Computed values

Formula; Space group; Method; net spin moment [μ_B/atom]
Ca7MnRh2O12; R32; DFT (r2SCAN); 0.1
Mn2CoPdNi12; I4/mmm; WC; 1.0